Simulation summary

According to r²SCAN, orthorhombic Ta₄VNi in Amm2 has a volume of 16.0 Å³ per atom.
According to r²SCAN, B_C (site 2 of 6) in trigonal Ta₃TiV₂C₆ in P3m1 (substitution level 1/24) (remark: doubtful: the cells may differ in a second way, such as a distortion that only some of them made, so their differences needn't come from the stated change) has a density of states within about 0.4 eV of the Fermi level of 0.372 states/eV per atom.
At the r²SCAN level, S_P in rhombohedral La₈As₃P₃N in R3̄m (substitution level 1/6) shows a lattice constant a of 8.499 Å, a lattice constant c of 20.95 Å, a mean distance from the doped site to its 6 nearest neighbours of 3.009 Å and a change in volume per atom of -0.546 %.
At the sX-LDA level, Sc_Y (q = 0) (site 2 of 2) in monoclinic Y₃Sc₂InN₆ in P2/m (24 atoms/cell) shows a calculated widest gap near the Fermi level of 1.199 eV and a calculated gap between filled and empty levels of 1.199 eV.
At the HSE06 level, tetragonal La₂Y₂Sb₃Bi in I4/mmm shows a calculated band gap of 0.00 eV.
According to LDA, V_Mg (q = 0) in rhombohedral ordered Mg₀.₂Hg₀.₈Te in R3m (40 atoms/cell) has a calculated gap between filled and empty levels of 0.000 eV.
According to r2SCAN+rVV10, rhombohedral Mg₂Cd₂S₃Te(112̄0) in R3m (film thickness 6.3 Å) (remark: doubtful: it includes the strain energy of another functional's geometry) has a surface energy of 0.56 J/m².
According to SevenNet-0 (machine-learned potential), cubic LiBa₂RuO₆ in Fm3̄m has a bulk modulus of 86 GPa.